[r2SCAN+rVV10] fluorine-passivated α-Al₂O₃(0001) with 10.2 fluorine atoms per nm², reaction Al(HCOO)2* + F* + HCOOH(g) → Al(HCOO)3* + HF(g) at a top Al atom (originally bonded to 3 F and 3 O), rebuilt surface, 1.37 nm² simulation cell (remark: not checked against measurements; the starting site has a lower form; the surface has many rebuilt forms, and lower ones may exist): ΔE_uptake of the ligand = 0.38 eV
[rev-vdW-DF2//r2SCAN+rVV10] HfF₄(100) slab, reaction HfH3* + F* + SiH4(g) → HfH4* + SiH3F(g) at a top Hf atom (originally bonded to 6 F), simulation cell with a 1.52 nm² cross-section parallel to the surface (remark: not checked against measurements): ΔE_uptake of the ligand = 0.90 eV
[RPBE//r2SCAN+rVV10] defective α-AlF₃(011̄2) surface with one AlF₃ added as an ad-unit, reaction Al(hfac)2* + F* + Hhfac(g) → Al(hfac)3* + HF(g) at the added Al atom (originally bonded to 5 F), simulation cell with a 1.92 nm² cross-section parallel to the surface (remark: not checked against measurements; a state may be metastable; crowded by its periodic images): ΔE_uptake of the ligand = 1.08 eV
[r2SCAN+rVV10] GaN(0001), with three F for every four top Ga atoms, reaction Ga(CH3)2* + F* + CH4(g) → Ga(CH3)3* + HF(g) at a top Ga atom (originally bonded to 3 N and 3 F), simulation cell with a 1.40 nm² cross-section parallel to the surface (remark: not checked against measurements; a state may be metastable; the polar slab has an unscreened field): ΔE_uptake of the ligand = 1.86 eV
[ωB97M-V//r2SCAN+rVV10] chlorinated monoclinic HfO2(-111), with 9.2 Cl per nm², reaction Hf* + NMe3(g) → Hf(NMe3)* at a top Hf atom (originally bonded to 4 O and 3 Cl), 1.31 nm² cell (remark: not checked against measurements; includes the strain of a crowded layer; may include a rearrangement of the surface): ΔE_uptake of the ligand = -1.35 eV
[HSE06-D3(BJ)//r2SCAN+rVV10] GaF3(01-12) at its fivefold site, reaction Ga(acac)* + F* + Sn(acac)2(g) → Ga(acac)2* + SnF(acac)(g) at a top Ga atom (originally bonded to 5 F), 2.01 nm² cell (remark: not checked against measurements; a state may be metastable): ΔE_uptake of the ligand = 0.07 eV
[ωB97M-V//r2SCAN+rVV10] Y₂O₃(111) (bixbyite, Ia-3, fluorinated surface, 3.1 F/nm²), reaction Y* + F* + Sn(acac)2(g) → Y(acac)* + SnF(acac)(g) at a top Y atom (originally bonded to 3 O and 3 F), simulation cell with a 1.94 nm² cross-section parallel to the surface (remark: not checked against measurements; a state may be metastable): ΔE_uptake of the ligand = 0.05 eV
[HSE06-D3(BJ)//r2SCAN+rVV10] clean rutile TiO₂(110) surface, reaction Ti(hfac)* + Hhfac(g) → Ti(hfac)2* + H* (on O) at a top Ti atom (originally bonded to 5 O), simulation cell with a 1.15 nm² cross-section parallel to the surface (remark: not checked against measurements; a state may be metastable; sensitive to the slab's thickness): ΔE_uptake of the ligand = -0.51 eV
[rev-vdW-DF2//r2SCAN+rVV10] fluorinated monoclinic ZrO2(-111), with 18.0 F per nm², reaction Zr* + pyridine(g) → Zr(py)* (py = pyridine) at a top Zr atom (originally bonded to already come out onto the surface, 6.4 Å from its site, and has 6 F), in a rebuilt form of the surface, 1.33 nm² cell (remark: not checked against measurements; includes a rearrangement of the surface; the surface has many rebuilt forms, and lower ones may exist; the surface is metastable, as it has a lower form): ΔE_uptake of the ligand = -1.50 eV
[HSE06-D3(BJ)//r2SCAN+rVV10] ScF₃(100) at its fivefold site, reaction Sc* + F* + Si(CH3)3(OCH3)(g) → Sc(OCH3)* + SiF(CH3)3(g) at a top Sc atom (originally bonded to 5 F), simulation cell with a 1.62 nm² cross-section parallel to the surface (remark: not checked against measurements): ΔE_uptake of the ligand = -0.10 eV
[r2SCAN+rVV10] Rh(111) with an adatom, reaction RhCl2* + PMe3(g) → RhCl2(PMe3)* at the added Rh atom (originally bonded to 3 Rh), 1.55 nm² cell (remark: not checked against measurements; a state may be metastable; its electronic state is in doubt; r2SCAN+rVV10's magnetism here may be an artefact): ΔE_uptake of the ligand = -2.39 eV
[HSE06-D3(BJ)//r2SCAN+rVV10] β-ZrF₄ (1̄11) surface, reaction Zr(C2H5)* + F* + Zn(C2H5)2(g) → Zr(C2H5)2* + ZnF(C2H5)(g) at a top Zr atom (originally bonded to 6 F), simulation cell with a 1.80 nm² cross-section parallel to the surface (remark: not checked against measurements): ΔE_uptake of the ligand = 1.49 eV